Relaxed structures from a DFT study of interstitial Si in InAlP2 (P-4m2)

They can include metastable forms and reference structures, such as a clean host or a free molecule. Learned potentials proposed many of the starting structures, and made any amorphous part.

A periodic cell (Al12In12P24Si, charge +2), relaxed in r2SCAN with forces of up to 0.14 eV/Å left:
49
Lattice="-4.0164 -8.0328 -5.6938 4.0164 -8.0328 5.6938 -8.0328 4.0164 5.6938" pbc="T T T"
Si -4.008 -8.013 -2.851
Al -6.113 -5.926 -2.838
P -2.013 -12.073 -1.55
P -5.989 -8.015 -1.552
P -2.03 -8.013 -1.557
P -6.022 -3.975 -1.521
P -2.029 -3.951 -1.543
In -4.014 -12.027 -0.008
In -8.027 -3.993 0.023
In -4.02 -4.007 0.009
In -4.002 -8.015 0.197
P -0.018 -10.04 1.548
P -0.008 -5.981 1.541
P -7.988 -1.978 1.542
P -4.034 -1.993 1.537
P 0.005 -14.064 1.572
P -4.001 -10.076 1.593
P -7.971 -6.004 1.553
P -4.003 -5.962 1.608
P 0.02 -1.964 1.569
Al -2.081 -2.075 2.848
Al -9.945 -1.896 2.845
Al -6.022 -10.027 2.853
Al -1.999 -10.017 2.875
Al -9.934 -6.092 2.852
Al -6.008 -6.019 2.893
Al -1.988 -6.017 2.87
Al -6.011 -2.002 2.856
P -5.964 -12.048 4.116
P -1.99 -8.016 4.147
P 1.957 -8.016 4.096
P -5.998 0.017 4.123
P -5.993 -8.035 4.153
P -6.018 -4.001 4.151
P -2.003 -4.029 4.165
In -8.018 -7.956 5.643
In -8.021 -0.034 5.628
In -3.986 -8.004 5.693
In 0 -8.017 5.699
In -7.968 -3.996 5.74
In -4.013 -4.01 5.7
In -4.069 0.006 5.745
P -4.016 -6.011 7.243
P -0.023 -6.004 7.221
P -4.001 -2.009 7.247
Al -6.023 -6.003 8.509
Al -2.013 -6.015 8.518
Al -6.016 -1.994 8.508
In -4.02 -3.999 11.194

A periodic cell (Al12In12P24Si, charge +4), relaxed in r2SCAN:
49
Lattice="-4.0164 -8.0328 -5.6938 4.0164 -8.0328 5.6938 -8.0328 4.0164 5.6938" pbc="T T T"
Al -6.008 -6.018 -2.903
P -6.074 -8.032 -1.656
P -2.006 -12.049 -1.595
P -1.996 -7.862 -1.603
P -2.002 -4.193 -1.577
P -6.093 -4.003 -1.648
In -4.182 -8.166 -0.077
In -8.1 -4.024 -0.089
In -4.207 -3.893 -0.059
Al -2.006 -6.013 0.007
P -3.925 -6.035 1.434
P 0.075 -14.049 1.507
P -4.018 -10.066 1.498
P -0.001 -10.089 1.526
P -8.033 -6.003 1.478
P -0.078 -6.038 1.453
P -8.102 -2.013 1.499
P -4.04 -1.98 1.51
P -0.013 -1.955 1.531
Si -10.031 -2.006 2.683
Al -6.045 -10.045 2.768
Al -2.03 -10.014 2.789
Al -10.021 -6.084 2.757
Al -6.068 -6.041 2.792
Al -6.058 -2.007 2.8
Al -2.04 -2.037 2.804
Al -2.013 -6.04 2.963
P -6.043 -12.044 4.045
P -6.005 -8.035 4.039
P -5.941 -4.031 4.031
P -5.98 0.008 4.04
P -2.016 -8.067 4.134
P 1.989 -8.027 4.106
P -1.995 -4.007 4.119
In -7.984 -8.03 5.599
In -4.054 -8.009 5.634
In -7.834 -4.147 5.632
In -4.021 -0.003 5.644
In -0.005 -8.006 5.663
In -3.988 -4.031 5.673
In 0.016 -4.035 5.653
In -7.836 0.126 5.658
P -4.01 -6.047 7.21
P 0.034 -6.019 7.19
P -4.035 -2.005 7.171
Al -6.004 -5.955 8.452
Al -1.978 -6.008 8.463
Al -5.966 -2.007 8.521
In -3.99 -4.008 11.301

A periodic cell (Al12In12P24Si), relaxed in r2SCAN:
49
Lattice="-4.0164 -8.0328 -5.6938 4.0164 -8.0328 5.6938 -8.0328 4.0164 5.6938" pbc="T T T"
P -4.015 -5.979 -3.808
Al -1.938 -10.11 -2.684
Al -6.117 -5.969 -2.692
Al -1.924 -5.912 -2.69
P -1.985 -12.182 -1.523
P -6.057 -8.013 -1.484
P -1.972 -8.004 -1.534
P -2.043 -3.886 -1.464
P -6.232 -3.977 -1.408
In -8.069 -7.996 0.017
In -3.98 -7.975 -0.023
In 0.001 -8.041 0.031
In -4.133 -3.997 0.009
In -0.011 -3.794 0.013
In -8.492 -3.997 0.21
Si -11.19 -3.94 1.208
P -3.949 -10.011 1.44
P -0.065 -5.913 1.436
P -0.077 -10.16 1.45
P -8.048 -6.062 1.623
P -4.033 -6.013 1.567
P -4.017 -2.001 1.595
P -8.027 -1.934 1.608
P 0.027 -1.946 1.821
Al -5.97 -9.998 2.646
Al -2.008 -6.019 2.822
Al -2.028 -10.11 2.855
Al -6.032 -6.053 2.868
Al -6.03 -1.996 2.883
Al -2.063 -1.994 2.952
P -5.752 -12.095 3.648
P 1.755 -8.072 3.776
P -6.022 -8.117 4.111
P -1.965 -8.057 4.086
P -6.041 -4.03 4.142
P -6.042 0.045 4.145
P -2.006 -4.044 4.156
In -3.979 -8.091 5.608
In -8.015 -8.237 5.698
In 0.056 -8.11 5.656
In 0.009 -4.054 5.692
In -4.027 -4.045 5.669
P -4.031 -6.087 7.157
P 0.087 -6.114 7.157
P -4.044 -2.015 7.182
Al -1.957 -6.144 8.336
Al -6.093 -6.124 8.369
Al -6.105 -1.966 8.383
In -4.014 -4 10.316

A periodic cell (Al12In12P24Si, charge -2), relaxed in r2SCAN with forces of up to 0.11 eV/Å left:
49
Lattice="-4.0164 -8.0328 -5.6938 4.0164 -8.0328 5.6938 -8.0328 4.0164 5.6938" pbc="T T T"
Si -3.287 -7.972 -4.535
P -3.996 -5.981 -3.793
Al -1.906 -5.957 -2.684
Al -6.11 -5.939 -2.675
Al -1.883 -10.08 -2.557
P -2.092 -3.967 -1.458
P -1.946 -12.177 -1.45
P -6.051 -7.971 -1.429
P -1.883 -7.98 -1.43
P -6.268 -3.961 -1.371
In -3.948 -7.955 0
In -4.139 -4.028 0.002
In -3.984 -12.076 0.05
In -8.067 -7.998 0.066
In 0.061 -7.924 0.158
In -8.658 -3.995 0.341
P -0.015 -5.723 1.428
P -0.056 -10.133 1.476
P -3.951 -9.983 1.475
P -4.01 -6.003 1.619
P -3.944 -2.025 1.589
P -7.975 -1.942 1.645
P -8.031 -6.067 1.691
P 0.07 -1.882 2.086
Al -5.965 -10.016 2.714
Al 1.927 -10.14 2.768
Al -1.934 -5.984 2.823
Al -2.008 -10.104 2.881
Al -6.006 -6.065 2.923
Al -5.946 -2.04 2.889
Al -2.048 -1.977 3.044
P -5.673 -12.079 3.692
P 1.821 -8.031 3.805
P -1.923 -8.036 4.099
P -5.966 -0.043 4.138
P -5.994 -8.125 4.16
P -6.005 -4.047 4.195
P -2.003 -4.043 4.225
In -8.028 0.664 5.539
In -3.933 -8.093 5.635
In -7.982 -8.237 5.748
In 0.128 -8.102 5.659
In -4.01 -4.071 5.753
P -4.021 -6.123 7.219
P 0.087 -6.12 7.187
P -4.021 -2.01 7.233
Al -1.943 -6.154 8.436
Al -6.1 -1.942 8.426
In -3.954 -4.672 10.289

A periodic cell (Al12In12P24Si, charge -1, atomic moments summing to 0.4 μB), relaxed in r2SCAN:
49
Lattice="-4.0164 -8.0328 -5.6938 4.0164 -8.0328 5.6938 -8.0328 4.0164 5.6938" pbc="T T T"
Si -3.213 -7.997 -4.509
P -3.995 -6.008 -3.81
Al -6.097 -5.955 -2.674
Al -1.913 -5.93 -2.674
Al -1.884 -10.093 -2.583
P -1.948 -12.175 -1.46
P -1.92 -7.982 -1.462
P -6.041 -7.986 -1.435
P -6.234 -3.972 -1.372
P -2.063 -3.91 -1.449
In -3.983 -12.072 0.044
In -3.953 -7.961 0.014
In -4.126 -4.003 0.03
In -8.052 -7.986 0.066
In 0.038 -7.976 0.117
In -8.557 -3.991 0.286
P -0.064 -10.153 1.473
P -3.947 -9.991 1.482
P -0.022 -5.806 1.453
P -4.006 -6 1.612
P -3.978 -2.003 1.62
P -7.995 -1.93 1.646
P -8.024 -6.053 1.681
P 0.064 -1.93 2.022
Al 1.928 -10.12 2.734
Al -5.968 -9.998 2.708
Al -1.957 -5.996 2.842
Al -2.011 -10.107 2.885
Al -6.002 -6.045 2.916
Al -5.988 -1.999 2.916
Al -2.058 -1.987 3.033
P -5.698 -12.072 3.687
P 1.8 -8.037 3.808
P -1.935 -8.044 4.108
P -5.994 -8.105 4.154
P -6.015 -4.026 4.192
P -1.999 -4.045 4.219
P -5.997 0.029 4.171
In -3.944 -8.079 5.643
In -7.98 -8.248 5.736
In 0.105 -8.106 5.668
In -4.012 -4.054 5.738
In -8.035 0.445 5.681
P -4.013 -6.096 7.218
P 0.107 -6.116 7.18
P -4.021 -2.003 7.223
Al -1.92 -6.128 8.401
Al -6.077 -1.946 8.431
In -3.972 -4.56 10.309

A periodic cell (Al12In12P24Si, charge +1, atomic moments summing to 0.5 μB), relaxed in r2SCAN with forces of up to 0.16 eV/Å left:
49
Lattice="-4.0164 -8.0328 -5.6938 4.0164 -8.0328 5.6938 -8.0328 4.0164 5.6938" pbc="T T T"
P -4.027 -6.035 -3.965
Al -6.096 -6.015 -2.76
Al -1.953 -10.136 -2.744
Al -1.935 -5.886 -2.73
P -2.027 -8.012 -1.569
P -2.014 -12.158 -1.539
P -6.057 -8.022 -1.51
P -6.114 -4 -1.503
P -2.035 -3.893 -1.494
In -4.017 -8 -0.008
In -4.085 -4.002 0.013
In -8.187 -4.016 0.069
P -0.067 -10.12 1.461
P -3.988 -10.034 1.475
P -4.035 -6.014 1.548
P -0.062 -5.956 1.456
Si -10.878 -3.97 1.488
P -8.045 -6.057 1.577
P -8.034 -1.968 1.564
P -4.034 -2.003 1.57
P -0.014 -1.931 1.685
Al -6.008 -10.01 2.699
Al -2.031 -10.077 2.829
Al -6.035 -6.045 2.843
Al -2.025 -6.016 2.82
Al -6.039 -2.002 2.859
Al -2.075 -1.988 2.915
P -5.887 -12.075 3.836
P 1.769 -8.049 3.907
P -6.027 -8.084 4.097
P -2.01 -8.047 4.084
P -6.048 -4.028 4.116
P -2.018 -4.029 4.129
P -6.029 0.027 4.121
In -4.011 -8.06 5.629
In -8.012 -8.154 5.653
In -0.046 -8.075 5.688
In -8.037 -4.023 5.682
In -4.038 -4.035 5.651
In -0.019 -4.037 5.679
In -4.047 0.004 5.699
In -8.015 0.123 5.668
P -4.043 -6.054 7.177
P 0.038 -6.064 7.185
P -4.051 -2.028 7.195
Al -6.086 -6.073 8.404
Al -1.993 -6.1 8.394
Al -6.091 -1.984 8.412
In -4.094 -4.062 10.654

A periodic cell (Al12In12P24Si, charge +3, atomic moments summing to 0.5 μB), relaxed in r2SCAN:
49
Lattice="-4.0164 -8.0328 -5.6938 4.0164 -8.0328 5.6938 -8.0328 4.0164 5.6938" pbc="T T T"
Al -6.128 -6.166 -2.876
P -2.071 -12.093 -1.633
P -6.047 -8.098 -1.557
P -2.025 -8.118 -1.577
P -5.957 -4.055 -1.628
P -2.073 -4.052 -1.623
In -4.036 -8.073 -0.04
In -8.101 -4.073 0.05
In -4.016 -4.051 0.196
P -4.043 -10.08 1.487
P -8.019 -6.089 1.526
P -0.029 -6.098 1.53
P -7.981 -2.039 1.514
P -0.021 -2.01 1.528
P 0.005 -14.03 1.572
P -0.004 -10.148 1.574
P -4.009 -6.12 1.552
P -4.017 -1.994 1.576
Si 0.002 -12.086 2.815
Al -6.028 -10.072 2.784
Al -2.118 -9.979 2.817
Al -10.035 -6.071 2.788
Al -6.021 -6.069 2.819
Al -2.018 -6.064 2.849
Al -9.934 -2.147 2.817
Al -2.011 -2.051 2.848
Al -6.022 -2.056 2.859
P -5.976 -12.073 4.083
P -5.965 -8.082 4.084
P -2.011 -8.05 4.143
P 1.995 -8.027 4.129
P -5.994 -4.077 4.112
P -2.004 -4.058 4.102
P -6.047 -0.037 4.112
In -8.039 -8.075 5.438
In -8.016 -3.976 5.579
In -4.011 -8.053 5.686
In -0.009 -8.074 5.675
In -0.018 -4.059 5.659
In -3.989 -4.04 5.663
In -4.039 -0.059 5.674
In -7.949 -0.039 5.75
P -0.029 -6.061 7.197
P -3.981 -6.043 7.207
P -4.023 -2.054 7.217
Al -2.004 -6.07 8.515
Al -5.92 -5.959 8.509
Al -6.022 -2.048 8.48
In -3.985 -4.133 11.268

A periodic cell (Al12In12P24Si, charge +1, atomic moments summing to 0.3 μB), relaxed in r2SCAN with forces of up to 0.13 eV/Å left:
49
Lattice="-4.0164 -8.0328 -5.6938 4.0164 -8.0328 5.6938 -8.0328 4.0164 5.6938" pbc="T T T"
Al -2.078 -10.069 -2.857
Al -6.039 -6.028 -2.864
P -1.995 -12.148 -1.554
P -6.115 -8.044 -1.592
P -6.046 -4.032 -1.58
P -2.012 -7.99 -1.548
P -2.003 -4.024 -1.528
Si -2.37 -10.037 -0.155
In -4.185 -7.909 -0.031
In -8.048 -4.032 -0.01
In -4.038 -4.013 -0.023
In -0.002 -4.04 0.017
P -4.068 -10.075 1.55
P -8.046 -2.019 1.527
P -4.047 -2.033 1.548
P -0.001 -14.087 1.569
P 0.079 -10.069 1.561
P -8.086 -6.036 1.557
P -4.062 -6.002 1.562
P -0.015 -6.039 1.574
P -0.037 -2.03 1.557
Al -1.98 -10.071 2.806
Al -2.036 -6.071 2.826
Al -6.077 -6.039 2.841
Al -6.052 -2.021 2.834
Al -2.041 -2.029 2.832
Al -10.027 -1.941 2.825
Al -6.13 -10.08 2.86
P -6.035 -12.083 4.123
P -6.014 -8.06 4.106
P -2.01 -8.072 4.097
P -2.08 -4.052 4.091
P -6.038 -4.032 4.114
P -6.058 -0.025 4.131
P 2.025 -8.09 4.159
In -0.137 -4.196 5.643
In -7.955 -8.099 5.71
In -4 -8.054 5.667
In -0.006 -8.094 5.666
In -4.052 -4.057 5.685
In -7.969 -4 5.717
In -4.081 -0.007 5.7
In -8.02 3.993 5.707
P -4.001 -6.057 7.224
P -0.016 -6.1 7.245
P -4.062 -2.041 7.213
Al -2.024 -6.063 8.533
Al -6.033 -2.131 8.525
Al -5.958 -6.06 8.567

A periodic cell (Al12In12P24Si), relaxed in r2SCAN:
49
Lattice="-4.0164 -8.0328 -5.6938 4.0164 -8.0328 5.6938 -8.0328 4.0164 5.6938" pbc="T T T"
Al -2.055 -10.072 -2.907
Al -6.097 -6.034 -2.889
P -6.049 -8.073 -1.635
P -1.952 -8.06 -1.633
P -6.109 -4.033 -1.603
P -2.162 -12.011 -1.502
P -2.097 -4.111 -1.5
In -3.998 -8.059 -0.123
In -0.112 -12.07 0.014
In -4.127 -4.082 -0.033
In -8.06 -3.963 0.036
P -8.129 -6.081 1.431
P -4.079 -2.012 1.435
P -8.101 -1.862 1.418
P -0.055 -14.076 1.55
P -4.098 -10.013 1.526
P -0.027 -10.049 1.547
P -4.08 -6.095 1.467
P 0.036 -6.096 1.46
P -0.023 -2.021 1.467
Al -6.138 -6.109 2.699
Al -2.008 -6.103 2.683
Al -6.102 -1.953 2.673
Al -2.056 -1.978 2.678
Al -2.067 -10.058 2.804
Al -10.045 -2.013 2.785
Al 1.895 -5.981 2.932
Al 1.87 -10.108 3.004
Al -5.995 -9.983 2.967
P -6.062 -4.023 3.817
P -2.043 -4.029 3.853
P -2.057 -8.043 4.068
P -6.031 -12.035 4.166
P -6.133 -7.974 4.184
P 1.942 -8.02 4.162
P -6.006 -0.111 4.163
Si -4.064 -4.964 4.356
In -4.066 -7.673 5.598
In -7.929 -4.081 5.601
In -4.002 -0.1 5.64
In -0.093 -8.012 5.651
In 3.986 -8.021 5.666
In -0.204 -3.997 5.688
In -8.055 -0.041 5.653
In -4.051 -4.033 6.6
P -0.099 -6.023 7.229
P -4.043 -1.797 7.514
P -4.056 -6.24 7.719
Al -1.958 -6.082 8.711

A periodic cell (Al12In12P24Si, charge -1, atomic moments summing to 0.4 μB), relaxed in r2SCAN with forces of up to 0.13 eV/Å left:
49
Lattice="-4.0164 -8.0328 -5.6938 4.0164 -8.0328 5.6938 -8.0328 4.0164 5.6938" pbc="T T T"
Al -5.931 -6.051 -2.901
Al -2.042 -10.042 -2.653
Al -2.002 -5.981 -2.717
P -5.814 -3.99 -1.721
P -5.975 -7.997 -1.525
P -2.016 -12.09 -1.444
P -2.003 -7.986 -1.425
P -2.017 -3.97 -1.442
In -8.107 -4.606 -1.038
In -8.043 -7.65 -0.054
In -4.013 -12.08 0.077
In -4.011 -7.981 0.076
In -11.658 -4.043 0.108
In -4.041 -3.98 0.099
In 0 -4.007 0.087
Si -8.889 -4.092 1.243
P 0.071 -10.004 1.545
P 0.094 -14.05 1.555
P -3.987 -10.019 1.557
P -4 -5.99 1.646
P 0.026 -6.008 1.645
P -3.995 -1.966 1.615
P 0.018 -2.018 1.653
P -7.987 -2.084 1.769
P -7.982 -6.028 1.991
Al -6.092 -9.948 2.675
Al -1.936 -9.995 2.792
Al -1.985 -6.015 2.927
Al -1.995 -2.002 2.921
Al -5.945 -1.997 2.975
Al -5.906 -6.022 3.063
P -6.314 -12.048 3.626
P -5.99 -8.119 4.173
P -1.963 -8.061 4.171
P 2.196 -8.04 4.199
P -1.999 -4.01 4.219
P -6.081 0.051 4.17
P -5.952 -3.984 4.253
In 0.124 -8.05 5.643
In -3.998 -8.272 5.684
In -7.999 -8.021 5.727
In -7.99 -3.959 5.75
In -3.977 -3.978 5.822
P -4.085 -6.177 7.129
P -4.075 -1.8 7.127
P 0.026 -6.085 7.254
Al -2.096 -6.133 8.379
Al -5.977 -6.017 8.591
Al -5.961 -2.011 8.597

A periodic cell (Al12In12P24Si, charge -2), relaxed in r2SCAN with forces of up to 0.10 eV/Å left:
49
Lattice="-4.0164 -8.0328 -5.6938 4.0164 -8.0328 5.6938 -8.0328 4.0164 5.6938" pbc="T T T"
Al -6.08 -5.966 -2.992
P -2.056 -8.105 -2.087
P -6.032 -8.052 -1.871
P -2.004 -12.021 -1.572
P -1.976 -4.153 -1.587
P -5.955 -4.14 -1.489
Si -4.013 -8.842 -1.249
In -4.055 -11.497 -0.134
In -7.837 -8.127 -0.063
In -0.043 -11.966 0
In -3.957 -4.152 0.007
In -8.013 -4.073 -0.013
In -0.06 -0.081 0.027
In -0.58 -7.991 0.239
In -3.34 -7.994 0.976
P -0.058 -14.038 1.425
P -0.063 -2.158 1.42
P -7.963 -6.128 1.464
P -4.08 -2.075 1.468
P -8.002 -2.01 1.466
P 0.051 -5.935 1.65
P 0.02 -10.082 1.653
P -4.059 -5.805 1.884
P -4.008 -10.189 2.041
Al -10.055 -6.158 2.614
Al -10.071 -2.003 2.623
Al -2.061 -2.107 2.74
Al -6.045 -2.095 2.847
Al 2.019 -10.111 2.895
Al 2.037 -6.019 2.897
Al -6.09 -10.101 3.018
Al -1.91 -10.112 3.039
Al -6.132 -5.951 2.983
Al -1.95 -5.931 2.965
P 1.985 -8.068 4.147
P -5.897 -0.048 4.075
P -6.076 -12.143 4.226
P -6.057 -8.015 4.196
P -1.948 -8.002 4.185
P -2.126 -3.95 4.243
P -6.339 -3.98 4.315
In -7.945 -0.12 5.574
In -3.985 -8.008 5.668
In -4.199 -4.041 5.713
In 0.008 -7.966 5.787
P -0.026 -5.819 7.116
P -4.018 -6.048 7.282
P -3.988 -2.035 7.286
Al -1.947 -6.031 8.498

A periodic cell (Al12In12P24Si, charge -2), relaxed in r2SCAN with forces of up to 0.14 eV/Å left:
49
Lattice="-4.0164 -8.0328 -5.6938 4.0164 -8.0328 5.6938 -8.0328 4.0164 5.6938" pbc="T T T"
Al -6.005 -6.06 -2.87
Al -2.052 -6.027 -2.754
Al -2.079 -9.966 -2.681
P -5.897 -3.983 -1.7
P -5.979 -8.061 -1.57
P -2.067 -12.056 -1.478
P -2.08 -3.985 -1.477
P -2.076 -7.969 -1.385
In -8.173 -4.755 -1.02
In -8.076 -7.491 -0.189
In -0.027 -12.045 0.017
In -0.005 -7.976 0.045
In -0.045 -4.028 0.032
In -4.083 -7.99 0.099
In -11.761 -4.035 0.059
In -4.094 -3.985 0.071
Si -8.93 -4.08 1.244
P 0.017 -14.056 1.542
P 0.011 -10.01 1.532
P -4.047 -10.035 1.561
P -4.063 -5.983 1.649
P -0.028 -6.002 1.63
P -4.026 -1.977 1.594
P -0.006 -2.031 1.594
P -8.033 -2.083 1.756
P -8.011 -5.981 2.042
Al -6.164 -9.949 2.669
Al -1.991 -10.012 2.794
Al 2.003 -10.04 2.873
Al -2.04 -6.02 2.914
Al -5.994 -2.019 2.939
Al -2.002 -2.032 2.877
Al -5.954 -6.011 3.091
P -6.353 -12.043 3.627
P -6.148 -0.002 4.118
P -6.032 -8.124 4.176
P -2.019 -8.066 4.157
P 2.124 -8.026 4.154
P -2.044 -4.019 4.206
P -5.984 -3.972 4.265
In 0.069 -8.052 5.628
In -4.042 -8.268 5.69
In -0.035 -4.058 5.754
In -4.013 -3.923 5.839
P -4.129 -6.151 7.113
P -4.118 -1.715 7.086
P -0.025 -6.098 7.238
Al -2.145 -6.138 8.385
Al -5.997 -1.977 8.558

A periodic cell (Al12In12P24Si), relaxed in r2SCAN:
49
Lattice="-4.0164 -8.0328 -5.6938 4.0164 -8.0328 5.6938 -8.0328 4.0164 5.6938" pbc="T T T"
Al -6.059 -5.971 -2.983
P -6.012 -8.041 -1.836
P -1.991 -8.044 -1.817
P -2.013 -12.056 -1.596
P -1.99 -4.057 -1.604
P -5.962 -4.125 -1.498
Si -4.006 -8.978 -1.298
In -4.018 -11.699 -0.061
In -7.884 -8.096 -0.06
In -0.053 -12.029 -0.009
In -0.162 -8.01 0.025
In -8.014 -4.051 -0.013
In -3.957 -4.115 -0.021
In -0.071 -0.064 0
In -4.007 -8.058 0.951
P -0.022 -14.06 1.47
P -7.954 -6.092 1.487
P -4.06 -2.065 1.469
P -0.017 -2.08 1.491
P -8.006 -2.016 1.496
P -0.061 -10.037 1.564
P -0.041 -5.993 1.556
P -4.003 -5.814 1.85
P -4.019 -10.267 2.064
Al -9.998 -6.1 2.708
Al -2.064 -2.09 2.736
Al -10.042 -1.976 2.704
Al 1.972 -10.05 2.837
Al 1.986 -6.039 2.837
Al -6.022 -2.037 2.819
Al -6.127 -10.106 3.038
Al -6.096 -5.976 2.962
Al -1.939 -5.963 2.997
Al -1.918 -10.095 3.052
P 1.965 -8.048 4.122
P -5.921 -0.025 4.092
P -6.075 -12.141 4.226
P -6.052 -8.015 4.192
P -1.975 -8.014 4.198
P -6.135 -3.976 4.224
P -2.069 -3.957 4.218
In -7.97 -0.026 5.598
In -4.009 -8.014 5.698
In -4.084 -4.032 5.739
In 0.014 -7.985 5.763
P -0.025 -5.885 7.147
P -4.033 -6.037 7.277
P -4.005 -2.013 7.275
Al -1.974 -6.027 8.512

A periodic cell (Al12In12P24Si, charge -1, atomic moments summing to 0.4 μB), relaxed in r2SCAN:
49
Lattice="-4.0164 -8.0328 -5.6938 4.0164 -8.0328 5.6938 -8.0328 4.0164 5.6938" pbc="T T T"
Al -6.068 -5.974 -2.977
P -2.012 -8.083 -1.999
P -5.993 -8.047 -1.825
P -2.02 -12.051 -1.599
P -1.992 -4.096 -1.603
P -5.951 -4.138 -1.482
Si -3.985 -8.888 -1.226
In -4.034 -11.564 -0.1
In -7.848 -8.122 -0.057
In -0.059 -12.013 -0.015
In -8.017 -4.062 -0.017
In -3.953 -4.132 0.007
In -0.071 -0.076 0.006
In -0.413 -8.01 0.097
In -3.462 -8.024 1.018
P -0.045 -14.055 1.447
P -7.954 -6.116 1.465
P -4.072 -2.062 1.478
P -0.047 -2.115 1.466
P -8 -2.011 1.478
P -0.041 -10.068 1.594
P -0.028 -5.967 1.585
P -4.04 -5.798 1.882
P -4.022 -10.237 2.067
Al -10.016 -6.149 2.639
Al -2.071 -2.092 2.748
Al -10.054 -1.977 2.65
Al -6.037 -2.068 2.842
Al 1.985 -10.076 2.852
Al 1.99 -6.043 2.852
Al -6.12 -10.098 3.021
Al -6.119 -5.972 2.971
Al -1.959 -5.928 2.991
Al -1.923 -10.115 3.051
P 1.964 -8.062 4.129
P -5.902 -0.034 4.088
P -6.081 -12.14 4.223
P -6.061 -8.019 4.195
P -1.964 -8.005 4.185
P -2.1 -3.94 4.244
P -6.257 -3.983 4.275
In -7.961 -0.06 5.58
In -3.998 -8.011 5.677
In -4.154 -4.042 5.722
In 0.004 -7.97 5.778
P -0.02 -5.846 7.131
P -4.027 -6.046 7.277
P -4.012 -2.032 7.279
Al -1.957 -6.028 8.503

A periodic cell (Al12In12P24Si, charge +4), relaxed in r2SCAN:
49
Lattice="-4.0164 -8.0328 -5.6938 4.0164 -8.0328 5.6938 -8.0328 4.0164 5.6938" pbc="T T T"
Al -6.118 -6.171 -2.832
P -2.059 -12.083 -1.596
P -5.903 -4.052 -1.612
P -2.075 -4.049 -1.61
P -6.033 -8.095 -1.517
P -2.019 -8.11 -1.538
In -4.028 -8.076 0.002
In -8.118 -4.073 0.137
In -3.994 -4.051 0.259
P -4.016 -10.078 1.521
P -7.95 -2.024 1.548
P 0.019 -13.992 1.631
P 0.019 -10.173 1.639
P -7.99 -6.099 1.567
P -3.981 -6.128 1.59
P -0.007 -6.116 1.587
P -3.996 -1.985 1.613
P -0.001 -1.988 1.582
Al -5.999 -10.048 2.813
Al -10.005 -6.064 2.83
Al -9.906 -2.142 2.849
Si 0.022 -12.082 2.851
Al -2.104 -9.965 2.859
Al -5.991 -6.068 2.854
Al -2.002 -6.064 2.899
Al -5.995 -2.052 2.898
Al -2.001 -2.048 2.895
P -5.922 -12.056 4.107
P -5.931 -8.071 4.125
P -5.955 -4.078 4.144
P -1.98 -4.054 4.14
P -6.043 -0.027 4.147
P -1.98 -8.048 4.189
P 2.02 -8.018 4.169
In -8.016 -8.063 5.447
In -7.989 -3.918 5.558
In -7.96 3.854 5.56
In 0.018 -8.067 5.72
In -3.98 -8.038 5.725
In -0.001 -4.056 5.698
In -3.956 -4.027 5.704
In -4.026 -0.059 5.705
In -7.881 -0.037 5.844
P -0.006 -6.057 7.234
P -3.958 -6.031 7.241
P -3.995 -2.043 7.255
Al -1.982 -6.064 8.546
Al -5.887 -5.947 8.544
Al -5.984 -2.038 8.518

A periodic cell (Al12In12P24Si, charge +1, atomic moments summing to 0.5 μB), relaxed in r2SCAN with forces of up to 0.19 eV/Å left:
49
Lattice="-4.0164 -8.0328 -5.6938 4.0164 -8.0328 5.6938 -8.0328 4.0164 5.6938" pbc="T T T"
Al -1.966 -6.027 -2.773
Al -6.109 -6.121 -2.743
P -2.17 -12.084 -1.854
P -2.032 -8.09 -1.583
P -6.039 -8.108 -1.507
P -6.02 -4.012 -1.525
P -2.003 -4.021 -1.517
In -3.892 -12.069 0.04
In -4.013 -8.028 -0.002
In -8.053 -4.002 0.019
In -4.009 -3.992 0.023
In 0.003 -4.033 0.012
P -3.994 -10.03 1.531
P -0.051 -6.12 1.463
P -8.024 -6.03 1.522
P -3.977 -6.016 1.521
P -0.053 -1.951 1.479
Si -1.161 -12.063 1.574
P -8.037 -2.012 1.574
P -4.021 -2.008 1.576
P 0.006 -14.018 1.673
P 0.023 -10.108 1.656
Al -10.084 -5.994 2.712
Al -6.003 -10.091 2.76
Al -5.983 -5.988 2.763
Al 2.055 -10.051 2.92
Al -2.073 -9.95 2.941
Al -1.993 -6.013 2.852
Al -6.025 -2.018 2.863
Al -2.009 -2.045 2.857
P -5.818 -8.044 3.977
P -6.022 -12.031 4.134
P 1.973 -8.008 4.137
P -6.013 -4.046 4.131
P -6.041 -0.012 4.147
P -2.01 -7.974 4.201
P -1.934 -4.033 4.156
In -8.006 -8.068 5.024
In -8.054 -4.117 5.618
In -3.972 -4.039 5.65
In 0.004 -8.036 5.736
In -4.045 -0.026 5.701
In -3.995 -8.017 5.767
P -4.019 -2.046 7.211
P -4.029 -5.997 7.264
P -0.029 -6.037 7.283
Al -6.073 -2.097 8.401
Al -2.033 -6.034 8.563
In -4.044 -3.954 11.331
